First-principles data

formula, symmetry, case, method, remark, result
Co2Nb2SiGe, P-4m2, -, WC, doubtful: it includes the strain energy of another functional's geometry, E_form -0.65 eV/atom
Ag3TlZrS4, P-43m, +1% biaxial strain in the (001) plane, DFT (r2SCAN), -, average volume per atom 27.7 Å³/atom
Cd2Pb4O4BrCl3, P1, +1.5% biaxial strain in the (010) plane, rVV10, -, electron band mass 0.50 mₑ
CdSnGe2P3As, P1, -, MACE-MPA-0 (machine-learned potential), without LO-TO splitting, top zone-centre optical mode 306 cm^-1
CoNb2O6, C2/m, -, LDA+U, doubtful, electron band mass 7.23 mₑ
SnPb6Si, Amm2, -, DFT (LDA), -, density of states within about 0.2 eV of the Fermi energy 0.505 states/eV per atom
BiScZn, P4/nmm, -, MACE-MPA-0 (machine-learned potential), doubtful: it relaxed to a cell whose proportions differ from the given one's by over 8%, average volume per atom 23.5 Å³/atom
AgTe2O5, C2/c, -, r²SCAN+D3(BJ), doubtful, shortest center-to-vertex distance in the O coordination polyhedron 1.866 angstrom
Zr3TiC2Sn2, P3m1, -, hybrid DFT (HSE06), -, density of states within about 0.2 eV of the Fermi energy 0.323 states/eV per atom
Ti2Te, Cmcm, -, HSE03, -, theoretical bandgap 0.00 eV
Bi3PTe6, R3m, -, r²SCAN+rVV10, -, hole effective mass mh* harmonically averaged over directions 0.128 mₑ
CoCr8, I4/mmm, +1.5% biaxial strain in the (001) plane, DFT-PBEsol, -, net spin moment 0.26 μ_B/atom
CoPbCsH6, Cm, -, DFT (r2SCAN), -, E_form -0.05 eV/atom
SnPt3Sb2, Cmcm, -, DFT-PBEsol, -, density of states within about 0.4 eV of the Fermi energy 0.437 states/eV per atom
NbTa4CrGe6, P2/m, -, DFT-PBEsol, -, minimum optical phonon frequency ω_min at the Γ point (imaginary modes negative) -74.70 cm^-1
ScICl, P1, +1.5% biaxial strain in the (001) plane, rev-vdW-DF2, -, average volume per atom 28.9 Å³/atom
cobalt phosphosulfide (CoPS), Pca2_1, -, DFT (r2SCAN), -, average volume per atom 13.1 Å³/atom
Na2SeS, P6_3mc, -0.8% biaxial strain in the (10-10) plane, GLLB-SC, -, theoretical bandgap 2.13 eV
ZnWS4, P2/c, -, PET-OMAD-S (machine-learned potential), -, minimum optical phonon frequency ω_min at the Γ point (imaginary modes negative) 30.38 cm^-1
LiRb4I5, Immm, -, DFT-PBEsol, -, E_form -1.54 eV/atom
Ag2NiPd9, P4/mmm, -2% biaxial strain in the (001) plane, PBEsol+SOC, "doubtful: the k-mesh, or the interpolation on it, may be too coarse", highest spin magnetic moment among all atomic sites 0.748 μ_B
lanthanum oxyorthosilicate (La2SiO5), C2/c, -1.5% biaxial strain in the (001) plane, AM05, -, hole effective mass mh* harmonically averaged over directions 2.598 mₑ
Sc2InS, R-3m, -, DFT (r2SCAN), -, E_form -1.34 eV/atom
V2Al5Fe, P-4m2, -, DFT-PBEsol, not the ground state, E_form -0.20 eV/atom
In5AsSb4, R3m, +3% biaxial strain in the (0001) plane, PET-MAD-S 1.6 (machine-learned potential), -, average volume per atom 35.0 Å³/atom
C8H5BrN4, P-1, at 3 GPa, SevenNet-l3i5+D3(BJ) (machine-learned potential), -, average volume per atom 9.5 Å³/atom
Ag2MoBr6, R-3, +1% uniaxial strain along [11-20], rev-vdW-DF2, -, density of states within about 0.2 eV of the Fermi energy 0.521 states/eV per atom; spin polarization P close to the Fermi level 99.87 %; highest spin magnetic moment among all atomic sites 1.775 μ_B; E_strained − E_unstrained 0.183 meV atom⁻¹; uniaxial stress (tension positive) 0.255 GPa
chlorine azide (N3Cl), Cmc2_1, at 1 GPa, rev-vdW-DF2, doubtful, hole effective mass mh* harmonically averaged over directions 5.922 mₑ
Sc2Pr2PbO7, I4/mmm, at 2 GPa, DFT-PBEsol, -, lattice constant a 3.990 angstrom; unit-cell parameter c 20.45 angstrom; volumetric mass density 7.049 g/cc; mean NN distance 2.132 angstrom; shortest center-to-vertex distance in the Pb coordination polyhedron 2.821 angstrom; largest Pb–ligand distance in the first coordination shell 3.046 angstrom
RbKZrCl6, I-4, -, LAK, doubtful, electron band mass 2.41 mₑ
In2ZnPdIr2Zr3, Amm2, -, OFR2, -, density of states within about 0.2 eV of the Fermi energy 0.562 states/eV per atom
MnGe4Se5, I4, -, DFT-PBEsol, not the ground state, K0 56 GPa